Relaxed structures from a DFT study of a Mo vacancy near the interface of amorphous SiO2 on monolayer MoS2

They can include metastable forms and reference structures, such as a clean host or a free molecule. Learned potentials proposed many of the starting structures, and made any amorphous part.

A periodic cell (H8Mo15O86S32Si41, charge -1, net moment 1 μB), relaxed in HSE06+D3(BJ):
182
Lattice="12.6898 0 0 0 10.9897 0 0 0 22.2049" pbc="T T T"
S 2.137 2.754 1.419
S 5.308 2.9 1.428
S 3.846 5.717 1.367
S 0.552 0.104 1.506
S 3.715 0.079 1.461
S 6.909 0.18 1.471
S 10.083 0.197 1.504
S 8.521 2.925 1.487
S 6.957 5.679 1.459
S 5.349 8.423 1.463
S 8.507 8.449 1.487
S 11.724 2.974 1.564
S 10.082 5.683 1.553
S 2.106 8.301 1.572
S 11.629 8.411 1.55
S 0.531 5.666 1.683
Mo 3.712 1.949 2.943
Mo 5.321 4.763 2.937
Mo 6.898 2.014 2.997
Mo 10.089 2.021 3.046
Mo 8.483 4.749 3.033
Mo 3.8 7.43 3.001
Mo 6.927 7.513 2.999
Mo 2.145 10.181 3.037
Mo 5.325 10.243 3.005
Mo 8.478 10.266 3.029
Mo 0.627 1.93 3.052
Mo 11.622 4.821 3.131
Mo 0.467 7.479 3.133
Mo 10.03 7.524 3.071
Mo 11.636 10.246 3.058
S 3.704 5.637 4.429
S 3.729 0.159 4.531
S 6.883 0.2 4.549
S 2.125 2.865 4.497
S 5.264 2.93 4.486
S 6.873 5.665 4.525
S 5.345 8.409 4.519
S 0.572 0.104 4.584
S 10.045 0.194 4.572
S 8.472 2.917 4.566
S 11.707 2.931 4.574
S 9.976 5.694 4.613
S 2.164 8.337 4.581
S 8.444 8.446 4.58
S 11.581 8.462 4.623
S 0.319 5.787 4.797
H 4.885 9.095 6.565
H 10.568 0.944 6.898
H 11.751 6.391 6.911
O 11.457 1.21 7.132
O 4.67 9.757 7.231
H 10.276 8.18 7.646
O 11.037 3.841 7.695
O 11.188 6.5 7.696
O 9.707 8.964 7.671
O 0.763 2.674 7.939
Si 11.83 2.477 8.035
O 7.242 9.762 7.995
Si 5.705 10.052 8.416
Si 10.945 5.179 8.609
Si 8.479 8.99 8.703
O 5.452 0.591 8.877
O 3.216 2.046 8.915
Si 1.657 2.247 9.226
O 9.464 5.284 9.247
O 8.072 7.505 9.188
O 5.582 3.099 9.499
O 6.754 5.314 9.529
Si 4.668 1.786 9.592
O 11.508 2.153 9.615
O 12.089 5.047 9.749
O 5.443 9.089 9.686
O 1.03 0.826 9.765
Si 8.156 6.047 9.825
O 8.829 9.801 10.056
Si 5.647 4.469 10.336
O 4.197 5.158 10.309
Si 12.243 0.971 10.44
O 1.408 3.374 10.384
O 1.744 5.958 10.449
O 11.286 10.663 10.433
Si 0.668 4.78 10.698
O 3.662 7.629 10.886
Si 4.588 8.907 11.017
Si 9.773 10.637 11.017
O 9.199 1.172 11.128
Si 3.2 6.127 11.108
O 4.491 1.566 11.189
O 3.591 10.153 11.261
O 8.234 5.989 11.445
O 5.96 4.306 11.926
O 12.537 1.365 11.988
O 10.669 5.924 12.012
Si 3.839 0.475 12.173
O 9.282 3.591 12.204
O 0.268 4.905 12.284
O 5.625 8.784 12.261
Si 8.724 2.082 12.38
Si 9.272 5.212 12.39
O 7.105 2.1 12.45
O 0.88 9.981 12.542
O 9.766 10.004 12.516
O 2.448 1.071 12.719
O 3.148 5.818 12.708
O 12.647 7.529 12.766
Si 0.923 0.579 12.896
Si 11.998 6.059 12.909
Si 6.179 3.246 13.115
O 4.843 0.019 13.36
Si 0.808 8.682 13.493
Si 5.883 9.774 13.517
O 7.387 10.319 13.564
O 9.202 1.263 13.714
O 4.795 2.727 13.784
O 2.305 8.104 13.752
Si 8.953 10.638 13.775
O 9.008 5.51 13.944
Si 2.857 6.614 14.083
O 0.482 0.795 14.423
O 7.01 3.851 14.377
O 11.536 5.925 14.458
O 4.251 6.708 14.91
O 5.628 8.968 14.877
O 0.164 9.2 14.9
O 1.715 5.911 15.011
Si 10.04 5.977 15.089
O 9.474 10.01 15.148
Si 4.217 2.795 15.302
O 2.955 3.763 15.324
O 9.457 7.411 15.537
Si 0.399 10.658 15.578
O 3.758 1.345 15.824
Si 4.93 7.86 15.81
Si 6.917 3.62 15.978
Si 1.941 4.733 16.104
O 5.35 3.392 16.294
O 10.08 4.954 16.334
Si 9.338 8.848 16.255
O 7.732 2.285 16.432
O 1.803 10.64 16.36
O 11.935 0.133 16.558
O 0.65 3.853 16.57
O 3.785 8.592 16.682
O 7.54 4.847 16.833
O 6.05 7.304 16.852
Si 2.81 0.743 16.982
O 7.928 9.077 17.042
O 10.578 8.892 17.261
Si 9.015 4.833 17.546
O 2.579 5.347 17.465
O 9.756 1.041 17.573
O 1.988 1.906 17.725
Si 8.515 2.019 17.838
Si 11.299 0.75 17.897
Si 0.753 2.938 17.933
Si 6.775 8.316 17.914
O 3.726 10.927 18.032
Si 3.944 9.326 18.119
O 12.101 2.11 18.266
O 9.133 3.437 18.34
O 9.323 6.044 18.533
O 5.53 9.186 18.524
O 0.066 8.434 18.639
Si 11.246 9.014 18.723
H 6.779 0.9 18.754
O 7.531 1.447 18.976
Si 2.209 5.173 19.05
O 1.133 3.946 19.136
O 2.805 8.7 19.069
O 11.36 10.608 19.061
O 7.539 7.73 19.201
O 1.512 6.503 19.625
Si 1.365 8.108 19.573
Si 8.994 7.154 19.66
O 10.222 8.222 19.706
O 3.581 4.854 19.829
H 3.63 5.001 20.777
O 0.971 8.763 20.979
O 8.879 6.535 21.13
H 8.044 6.2 21.463
H 1.505 8.602 21.768

A periodic cell (H8Mo15O86S32Si41, charge -1, net moment 3 μB), relaxed in HSE06+D3(BJ):
182
Lattice="12.6898 0 0 0 10.9897 0 0 0 22.2049" pbc="T T T"
S 3.841 5.692 1.406
S 0.529 0.122 1.508
S 3.679 0.112 1.471
S 6.886 0.175 1.484
S 10.056 0.18 1.517
S 5.286 2.9 1.469
S 8.483 2.919 1.496
S 11.657 2.944 1.546
S 6.945 5.677 1.468
S 10.065 5.674 1.549
S 5.328 8.421 1.473
S 8.488 8.44 1.492
S 11.603 8.42 1.546
S 2.108 2.951 1.612
S 2.099 8.307 1.579
S 0.518 5.671 1.677
Mo 3.721 1.932 3.007
Mo 6.881 2.005 3.018
Mo 8.467 4.747 3.041
Mo 5.336 4.768 2.97
Mo 3.787 7.436 3.017
Mo 6.913 7.51 3.008
Mo 2.117 10.199 3.047
Mo 5.296 10.245 3.012
Mo 8.454 10.252 3.038
Mo 0.52 1.935 3.051
Mo 10.049 2.011 3.053
Mo 11.59 4.781 3.126
Mo 0.433 7.461 3.111
Mo 10.017 7.518 3.072
Mo 11.624 10.248 3.07
S 2.135 2.971 4.433
S 5.271 2.929 4.527
S 3.744 5.662 4.475
S 6.88 5.674 4.548
S 5.332 8.412 4.526
S 0.555 0.129 4.603
S 3.701 0.14 4.564
S 6.862 0.184 4.56
S 10.019 0.179 4.58
S 8.449 2.915 4.58
S 11.653 2.908 4.585
S 9.971 5.684 4.616
S 2.142 8.327 4.571
S 8.433 8.434 4.587
S 11.572 8.448 4.626
S 0.339 5.742 4.75
H 4.872 9.065 6.589
H 10.566 0.934 6.889
H 11.758 6.38 6.898
O 11.455 1.196 7.133
O 4.662 9.73 7.253
H 10.282 8.177 7.637
O 11.042 3.833 7.687
O 11.2 6.491 7.685
O 9.714 8.961 7.668
O 0.766 2.66 7.926
Si 11.831 2.467 8.029
O 7.244 9.752 7.988
Si 5.711 10.042 8.422
Si 10.953 5.172 8.599
Si 8.485 8.985 8.698
O 5.457 0.585 8.868
O 3.218 2.036 8.898
Si 1.661 2.237 9.215
O 9.473 5.279 9.239
O 8.081 7.499 9.184
O 5.582 3.095 9.484
O 6.764 5.307 9.517
Si 4.67 1.781 9.581
O 11.514 2.148 9.609
O 12.098 5.04 9.739
O 5.469 9.094 9.707
O 1.034 0.819 9.758
Si 8.165 6.039 9.818
O 8.83 9.8 10.049
Si 5.651 4.465 10.32
O 4.205 5.16 10.293
Si 12.247 0.965 10.434
O 1.416 3.369 10.369
O 1.751 5.954 10.439
O 11.289 10.658 10.428
Si 0.677 4.775 10.687
O 3.667 7.628 10.873
Si 4.593 8.904 11.024
Si 9.775 10.633 11.012
O 9.205 1.169 11.124
Si 3.208 6.125 11.096
O 4.487 1.566 11.177
O 3.595 10.15 11.261
O 8.242 5.979 11.438
O 5.963 4.302 11.91
O 12.542 1.363 11.979
O 10.679 5.917 12.004
Si 3.841 0.475 12.167
O 9.292 3.586 12.204
O 0.278 4.898 12.273
O 5.615 8.773 12.28
O 7.111 2.099 12.444
Si 8.731 2.077 12.377
Si 9.282 5.206 12.385
O 0.884 9.977 12.534
O 9.766 9.999 12.51
O 2.451 1.068 12.718
O 3.159 5.816 12.696
O 12.656 7.523 12.756
Si 0.925 0.576 12.89
Si 12.009 6.052 12.9
Si 6.186 3.248 13.103
O 4.851 0.027 13.352
Si 0.816 8.677 13.483
Si 5.88 9.775 13.525
O 7.388 10.309 13.565
O 9.203 1.256 13.71
O 2.314 8.1 13.74
O 4.805 2.731 13.778
Si 8.954 10.631 13.772
O 9.022 5.51 13.939
Si 2.869 6.612 14.073
O 0.474 0.79 14.414
O 7.016 3.865 14.359
O 11.551 5.915 14.449
O 4.262 6.709 14.899
O 5.613 8.986 14.891
O 0.174 9.192 14.892
O 1.729 5.906 15.003
Si 10.056 5.973 15.084
O 9.482 10.004 15.143
Si 4.233 2.798 15.297
O 2.959 3.751 15.32
O 9.479 7.408 15.534
Si 0.418 10.649 15.568
O 3.799 1.345 15.83
Si 4.929 7.859 15.812
Si 6.928 3.642 15.96
Si 1.954 4.73 16.097
O 5.362 3.416 16.285
O 10.094 4.947 16.328
Si 9.343 8.843 16.252
O 1.839 10.636 16.317
O 7.734 2.304 16.419
O 11.977 0.118 16.576
O 0.662 3.854 16.571
O 3.775 8.571 16.691
O 7.553 4.867 16.815
O 6.054 7.303 16.845
Si 2.833 0.733 16.968
O 7.931 9.064 17.031
O 10.58 8.899 17.261
O 9.793 1.059 17.536
Si 9.024 4.836 17.536
O 2.598 5.342 17.457
O 2.002 1.894 17.706
Si 8.534 2.005 17.806
Si 11.322 0.75 17.896
Si 0.775 2.931 17.927
Si 6.777 8.316 17.912
O 3.728 10.914 18.031
Si 3.943 9.312 18.124
O 12.124 2.107 18.273
O 9.114 3.436 18.33
O 9.339 6.042 18.527
O 5.521 9.157 18.535
O 0.065 8.439 18.64
Si 11.243 9.018 18.725
O 7.607 1.263 18.895
H 6.678 1.469 18.974
Si 2.225 5.175 19.041
O 1.168 3.931 19.133
O 2.799 8.7 19.079
O 11.354 10.613 19.066
O 7.544 7.721 19.194
O 1.509 6.496 19.609
Si 1.36 8.104 19.574
Si 8.998 7.151 19.654
O 10.224 8.221 19.706
O 3.597 4.873 19.832
H 3.644 5.062 20.773
O 0.962 8.741 20.987
O 8.878 6.522 21.119
H 8.034 6.225 21.466
H 1.496 8.579 21.777

A periodic cell (H8Mo15O86S32Si41, charge -2, net moment 2 μB), relaxed in HSE06+D3(BJ):
182
Lattice="12.6898 0 0 0 10.9897 0 0 0 22.2049" pbc="T T T"
S 3.583 0.059 1.536
S 6.771 0.178 1.539
S 2.009 2.723 1.49
S 5.147 2.909 1.528
S 8.367 2.918 1.549
S 3.72 5.7 1.463
S 6.817 5.673 1.528
S 5.219 8.407 1.535
S 8.367 8.443 1.549
S 0.419 0.079 1.565
S 9.943 0.189 1.562
S 11.585 2.956 1.613
S 9.946 5.676 1.612
S 1.983 8.288 1.635
S 11.497 8.399 1.598
S 0.445 5.631 1.796
Mo 3.559 1.909 3.04
Mo 5.203 4.782 3.033
Mo 0.476 1.91 3.092
Mo 6.758 2.007 3.069
Mo 9.948 2.017 3.098
Mo 8.341 4.743 3.093
Mo 3.666 7.439 3.079
Mo 6.801 7.5 3.069
Mo 9.898 7.524 3.129
Mo 2.009 10.16 3.106
Mo 5.2 10.227 3.073
Mo 11.502 10.232 3.109
Mo 8.343 10.26 3.094
Mo 11.494 4.802 3.188
Mo 0.329 7.471 3.191
S 3.63 5.659 4.543
S 0.43 0.095 4.64
S 3.601 0.112 4.612
S 6.751 0.193 4.618
S 9.923 0.192 4.625
S 2.011 2.813 4.564
S 5.123 2.927 4.564
S 8.336 2.912 4.626
S 11.582 2.902 4.628
S 6.763 5.665 4.608
S 2.037 8.319 4.646
S 5.222 8.403 4.59
S 8.318 8.44 4.641
S 9.848 5.685 4.664
S 11.449 8.455 4.681
S 0.213 5.762 4.844
H 10.903 1.044 6.493
H 4.857 8.956 6.638
H 11.728 6.391 6.784
O 11.109 1.19 7.421
O 4.626 9.363 7.485
O 11.211 6.541 7.604
H 10.258 8.089 7.571
O 9.692 8.877 7.615
O 11.026 3.889 7.709
O 0.692 2.648 7.885
O 7.253 9.773 7.962
Si 11.753 2.497 8.064
Si 5.727 10.021 8.435
O 5.381 0.602 8.645
Si 10.97 5.259 8.56
Si 8.491 8.988 8.655
O 3.202 2.11 8.818
Si 1.644 2.298 9.149
O 9.501 5.38 9.232
O 8.011 7.542 9.214
Si 4.651 1.764 9.461
O 5.619 3.046 9.456
O 6.784 5.284 9.5
O 11.546 2.25 9.682
O 12.133 5.18 9.692
O 1.062 0.894 9.778
Si 8.158 6.072 9.807
O 5.646 9.342 9.904
O 8.907 9.817 9.982
O 1.435 3.467 10.278
Si 5.676 4.419 10.283
O 4.203 5.06 10.271
O 1.812 6.044 10.413
Si 12.28 1.045 10.463
O 11.342 10.723 10.454
Si 0.714 4.873 10.619
O 3.901 7.565 10.736
O 4.475 1.444 11.044
Si 3.289 6.129 11.04
Si 9.809 10.657 10.971
O 9.215 1.183 11.097
Si 4.681 8.899 11.084
O 8.237 5.989 11.431
O 3.559 10.03 11.367
O 5.997 4.28 11.877
O 12.588 1.43 12.012
O 10.686 5.925 11.978
Si 3.857 0.435 12.125
O 9.296 3.596 12.195
O 0.32 4.969 12.213
O 7.131 2.082 12.439
Si 8.751 2.08 12.356
Si 9.288 5.219 12.365
O 5.617 8.716 12.401
O 0.883 10.019 12.527
O 9.768 10.004 12.467
O 2.498 1.077 12.704
O 3.231 5.876 12.653
O 12.638 7.573 12.731
Si 0.966 0.613 12.895
Si 12.023 6.085 12.856
Si 6.218 3.246 13.084
O 4.917 0.07 13.3
Si 0.821 8.708 13.458
Si 5.9 9.8 13.569
O 7.422 10.295 13.606
O 9.237 1.257 13.685
O 2.318 8.122 13.697
Si 8.992 10.631 13.75
O 4.83 2.739 13.75
O 9.044 5.532 13.921
Si 2.909 6.65 14.033
O 7.048 3.868 14.338
O 0.544 0.815 14.43
O 11.582 5.926 14.411
O 4.294 6.776 14.872
O 0.204 9.213 14.882
O 1.782 5.917 14.958
O 5.579 9.103 14.976
Si 10.092 5.985 15.057
O 9.557 10.011 15.113
Si 4.267 2.8 15.272
O 2.999 3.759 15.291
O 9.53 7.422 15.521
Si 0.462 10.662 15.569
O 3.826 1.348 15.806
Si 4.94 7.898 15.833
Si 6.966 3.642 15.941
Si 1.997 4.746 16.063
Si 9.399 8.861 16.234
O 5.399 3.411 16.257
O 10.133 4.953 16.293
O 1.88 10.629 16.326
O 7.783 2.307 16.391
O 0.703 3.87 16.534
O 12.014 0.131 16.568
O 7.594 4.869 16.792
O 6.096 7.327 16.826
O 3.779 8.535 16.756
Si 2.872 0.741 16.957
O 7.975 9.097 16.994
O 10.623 8.913 17.259
O 2.639 5.361 17.419
O 9.819 1.072 17.514
Si 9.069 4.853 17.511
O 2.032 1.906 17.679
Si 8.57 2.037 17.795
Si 11.351 0.771 17.881
Si 0.81 2.952 17.897
Si 6.834 8.334 17.888
O 3.782 10.932 18.015
O 12.154 2.134 18.238
Si 3.986 9.331 18.155
O 9.179 3.456 18.304
O 9.398 6.071 18.479
O 5.587 9.199 18.509
O 0.127 8.491 18.635
H 6.874 0.859 18.727
Si 11.294 9.04 18.724
O 7.595 1.453 18.931
Si 2.269 5.197 19.009
O 1.201 3.96 19.093
O 2.852 8.757 19.143
O 11.38 10.639 19.054
O 7.619 7.752 19.157
O 1.554 6.524 19.558
Si 9.053 7.151 19.641
Si 1.404 8.131 19.594
O 10.285 8.225 19.701
O 3.641 4.894 19.786
H 3.694 5.01 20.74
O 8.776 6.469 21.046
O 0.962 8.716 21.008
H 9.43 6.269 21.727
H 1.442 8.546 21.834

A periodic cell (H8Mo15O86S32Si41, charge -2), relaxed in HSE06+D3(BJ):
182
Lattice="12.6898 0 0 0 10.9897 0 0 0 22.2049" pbc="T T T"
S 2.155 2.704 1.431
S 5.341 2.871 1.443
S 3.826 5.676 1.388
S 0.589 0.054 1.518
S 3.752 0.069 1.487
S 6.94 0.158 1.489
S 10.117 0.173 1.517
S 8.555 2.907 1.498
S 6.966 5.659 1.471
S 5.364 8.397 1.48
S 8.526 8.426 1.505
S 11.776 2.966 1.591
S 10.091 5.671 1.564
S 2.125 8.288 1.584
S 11.666 8.367 1.575
S 0.535 5.624 1.717
Mo 3.773 1.939 2.969
Mo 6.936 1.996 3.012
Mo 5.327 4.731 2.953
Mo 8.5 4.731 3.045
Mo 3.799 7.401 3.007
Mo 6.942 7.49 3.016
Mo 5.354 10.217 3.022
Mo 8.509 10.244 3.045
Mo 0.685 1.876 3.053
Mo 10.127 2.003 3.052
Mo 11.634 4.835 3.145
Mo 10.046 7.499 3.089
Mo 2.181 10.151 3.059
Mo 11.668 10.211 3.067
Mo 0.526 7.473 3.167
S 3.688 5.567 4.396
S 3.772 0.141 4.549
S 2.152 2.821 4.51
S 5.307 2.904 4.514
S 6.884 5.638 4.536
S 5.353 8.378 4.536
S 0.6 0.067 4.602
S 6.916 0.178 4.563
S 10.09 0.177 4.576
S 8.512 2.899 4.574
S 11.766 2.908 4.575
S 9.979 5.679 4.634
S 2.199 8.323 4.613
S 8.461 8.425 4.593
S 11.611 8.434 4.636
S 0.335 5.761 4.827
H 10.922 1.042 6.449
H 4.908 9.014 6.563
H 11.724 6.413 6.835
O 11.103 1.193 7.382
O 4.628 9.478 7.365
O 11.185 6.541 7.639
H 10.238 8.117 7.608
O 11.005 3.887 7.699
O 9.682 8.91 7.66
O 0.674 2.65 7.894
Si 11.732 2.493 8.049
O 7.23 9.785 7.985
Si 5.692 10.029 8.419
Si 10.933 5.242 8.572
O 5.36 0.597 8.722
Si 8.461 8.995 8.683
O 3.167 2.094 8.849
Si 1.607 2.28 9.167
O 9.457 5.359 9.231
O 7.989 7.533 9.204
Si 4.616 1.771 9.506
O 5.572 3.06 9.481
O 6.739 5.292 9.514
O 11.502 2.228 9.662
O 12.082 5.144 9.717
O 1.014 0.871 9.772
Si 8.123 6.067 9.809
O 5.543 9.249 9.829
O 8.845 9.8 10.034
O 1.387 3.436 10.308
Si 5.635 4.433 10.309
O 4.166 5.084 10.301
O 1.754 6.012 10.438
Si 12.23 1.026 10.453
O 11.287 10.708 10.453
Si 0.661 4.839 10.648
O 3.784 7.579 10.799
Si 9.764 10.65 11
O 9.174 1.179 11.121
O 4.435 1.485 11.095
Si 3.223 6.121 11.078
Si 4.614 8.9 11.068
O 3.53 10.068 11.341
O 8.203 5.992 11.432
O 5.959 4.291 11.902
O 12.536 1.413 12.002
O 10.645 5.923 11.993
Si 3.81 0.449 12.148
O 9.25 3.597 12.207
O 0.265 4.941 12.241
Si 8.704 2.081 12.375
Si 9.244 5.22 12.375
O 5.582 8.741 12.364
O 7.084 2.086 12.452
O 0.841 10.005 12.536
O 9.742 10.012 12.503
O 2.441 1.072 12.723
O 3.163 5.852 12.688
O 12.606 7.554 12.749
Si 0.908 0.601 12.897
Si 11.979 6.071 12.878
Si 6.172 3.247 13.104
O 4.855 0.059 13.327
Si 0.779 8.698 13.475
Si 5.857 9.797 13.56
O 7.374 10.307 13.591
O 9.185 1.264 13.71
O 2.276 8.116 13.722
O 4.782 2.745 13.77
Si 8.941 10.637 13.772
O 8.992 5.535 13.929
Si 2.858 6.641 14.064
O 0.465 0.809 14.426
O 7.007 3.856 14.362
O 11.529 5.92 14.43
O 4.25 6.761 14.89
O 0.151 9.208 14.893
O 1.732 5.923 15.003
O 5.561 9.066 14.955
Si 10.036 5.985 15.069
O 9.476 10.013 15.145
Si 4.214 2.806 15.291
O 2.937 3.753 15.311
O 9.475 7.422 15.532
Si 0.408 10.661 15.573
O 3.789 1.351 15.826
Si 4.899 7.894 15.838
Si 6.908 3.65 15.966
Si 1.95 4.745 16.099
O 5.338 3.434 16.276
O 10.069 4.951 16.305
Si 9.334 8.855 16.259
O 1.835 10.638 16.309
O 7.711 2.322 16.449
O 11.975 0.13 16.588
O 0.651 3.88 16.574
O 3.735 8.558 16.736
O 7.53 4.887 16.807
O 6.038 7.327 16.851
Si 2.823 0.739 16.964
O 7.923 9.071 17.04
O 10.571 8.914 17.267
O 9.787 1.099 17.509
Si 9.005 4.87 17.522
O 2.608 5.343 17.456
O 1.983 1.903 17.686
Si 8.535 2.04 17.828
Si 11.307 0.772 17.898
Si 0.767 2.949 17.927
Si 6.761 8.335 17.926
O 3.708 10.924 18.034
Si 3.919 9.324 18.157
O 12.112 2.129 18.27
O 9.098 3.482 18.337
O 9.328 6.1 18.476
O 5.502 9.172 18.545
O 0.045 8.476 18.665
Si 11.218 9.041 18.741
O 7.654 1.279 18.937
Si 2.223 5.19 19.045
O 1.172 3.941 19.131
O 2.775 8.732 19.121
O 11.314 10.64 19.069
O 7.522 7.74 19.211
H 6.913 1.696 19.374
O 1.483 6.511 19.574
Si 1.336 8.118 19.603
Si 8.976 7.156 19.657
O 10.191 8.242 19.711
O 3.591 4.912 19.844
H 3.629 5.062 20.795
O 0.928 8.716 21.022
O 8.876 6.42 21.063
H 8.071 6.332 21.582
H 1.45 8.557 21.824

A periodic cell (H8Mo15O86S32Si41, charge -3, net moment 1 μB), relaxed in HSE06+D3(BJ):
182
Lattice="12.6898 0 0 0 10.9897 0 0 0 22.2049" pbc="T T T"
S 3.627 5.708 1.39
S 0.357 0.09 1.525
S 3.52 0.094 1.495
S 6.711 0.193 1.498
S 9.882 0.214 1.528
S 1.933 2.755 1.452
S 5.108 2.911 1.466
S 8.316 2.942 1.51
S 6.729 5.687 1.485
S 5.149 8.427 1.481
S 8.295 8.461 1.514
S 11.539 2.992 1.595
S 9.867 5.71 1.578
S 1.902 8.306 1.598
S 11.424 8.419 1.569
S 0.372 5.65 1.796
Mo 3.539 1.954 2.992
Mo 6.703 2.026 3.026
Mo 5.116 4.759 2.977
Mo 3.599 7.447 3.016
Mo 6.719 7.519 3.027
Mo 5.13 10.242 3.027
Mo 0.443 1.915 3.053
Mo 9.892 2.04 3.064
Mo 8.263 4.771 3.054
Mo 9.82 7.548 3.1
Mo 1.947 10.181 3.064
Mo 8.279 10.28 3.056
Mo 11.434 10.252 3.075
Mo 11.401 4.847 3.165
Mo 0.256 7.507 3.166
S 3.49 5.622 4.423
S 1.941 2.855 4.508
S 5.08 2.937 4.531
S 5.135 8.416 4.547
S 0.373 0.106 4.605
S 3.542 0.148 4.563
S 6.682 0.208 4.572
S 9.859 0.219 4.592
S 8.277 2.937 4.583
S 11.539 2.924 4.587
S 6.661 5.673 4.556
S 9.751 5.715 4.642
S 1.98 8.337 4.602
S 8.235 8.462 4.605
S 11.373 8.483 4.652
S 0.124 5.794 4.835
H 10.919 1.031 6.457
H 4.852 9.011 6.569
H 11.698 6.368 6.705
O 11.114 1.174 7.39
H 10.267 8.081 7.54
O 4.665 9.316 7.473
O 11.215 6.526 7.559
O 11.031 3.873 7.704
O 9.736 8.886 7.659
O 0.702 2.631 7.867
Si 11.76 2.479 8.03
O 7.282 9.787 7.986
Si 5.742 10.008 8.417
Si 10.98 5.258 8.523
O 5.385 0.587 8.636
Si 8.511 8.982 8.665
O 3.217 2.112 8.817
Si 1.654 2.29 9.128
O 9.515 5.376 9.22
O 8.009 7.531 9.2
Si 4.661 1.746 9.458
O 5.64 3.02 9.491
O 6.792 5.265 9.511
O 11.558 2.226 9.656
O 12.146 5.192 9.666
O 1.081 0.883 9.767
Si 8.169 6.062 9.789
O 5.638 9.333 9.891
O 8.915 9.785 10.018
O 1.438 3.461 10.256
Si 5.698 4.397 10.309
O 4.217 5.023 10.316
Si 12.295 1.031 10.442
O 1.834 6.035 10.412
O 11.359 10.706 10.453
Si 0.722 4.87 10.59
O 3.939 7.53 10.771
O 4.473 1.409 11.039
Si 9.83 10.641 10.981
O 9.238 1.17 11.105
Si 3.301 6.104 11.064
Si 4.703 8.88 11.086
O 8.25 5.989 11.416
O 3.567 9.993 11.393
O 6.034 4.269 11.905
O 12.604 1.417 11.994
O 10.696 5.922 11.96
Si 3.865 0.409 12.13
O 9.304 3.593 12.193
O 0.327 4.96 12.188
Si 9.297 5.22 12.349
O 7.15 2.063 12.444
Si 8.771 2.072 12.358
O 5.66 8.717 12.393
O 0.896 10.005 12.53
O 9.801 10.005 12.488
O 2.51 1.055 12.716
O 3.213 5.855 12.678
O 12.652 7.566 12.724
Si 12.036 6.076 12.833
Si 0.972 0.6 12.889
Si 6.249 3.226 13.107
O 4.935 0.06 13.302
Si 0.827 8.697 13.467
Si 5.927 9.796 13.569
O 7.446 10.301 13.612
O 9.261 1.261 13.693
O 2.317 8.104 13.726
O 4.856 2.734 13.773
Si 9.017 10.634 13.764
O 9.052 5.548 13.903
Si 2.92 6.635 14.061
O 0.53 0.81 14.418
O 7.098 3.815 14.367
O 11.599 5.913 14.388
O 4.326 6.766 14.863
O 0.196 9.212 14.882
O 1.818 5.908 15.021
Si 10.111 5.988 15.036
O 5.606 9.089 14.97
O 9.572 10.018 15.132
Si 4.297 2.783 15.299
O 3.035 3.749 15.335
O 9.57 7.429 15.508
Si 0.464 10.663 15.567
O 3.855 1.327 15.818
Si 4.97 7.886 15.833
Si 7.003 3.61 15.974
Si 2.044 4.737 16.125
Si 9.415 8.858 16.246
O 5.435 3.389 16.279
O 10.151 4.942 16.258
O 1.892 10.627 16.3
O 7.824 2.291 16.457
O 12.029 0.142 16.577
O 0.745 3.867 16.591
O 3.799 8.514 16.745
O 7.623 4.856 16.803
O 6.126 7.312 16.82
Si 2.896 0.712 16.963
O 7.988 9.075 16.994
O 10.634 8.919 17.274
Si 9.109 4.868 17.497
O 2.695 5.332 17.484
O 9.854 1.071 17.595
O 2.065 1.879 17.69
Si 11.394 0.759 17.918
Si 8.62 2.059 17.859
Si 0.86 2.933 17.944
Si 6.851 8.318 17.901
O 3.776 10.884 18.02
Si 3.995 9.287 18.164
O 12.2 2.117 18.279
O 9.251 3.489 18.316
O 9.441 6.12 18.415
O 5.584 9.139 18.527
O 0.139 8.449 18.612
Si 11.319 9.019 18.737
O 7.572 1.47 18.924
O 1.267 3.918 19.147
Si 2.306 5.181 19.079
O 2.856 8.698 19.131
O 11.434 10.615 19.074
O 7.646 7.74 19.164
O 1.532 6.493 19.581
Si 9.084 7.133 19.638
Si 1.403 8.101 19.602
O 10.302 8.222 19.718
H 7.737 1.495 19.867
O 3.665 4.932 19.889
H 3.706 5.087 20.842
O 8.827 6.343 20.978
O 0.947 8.73 20.984
H 9.382 6.241 21.768
H 1.377 8.566 21.847
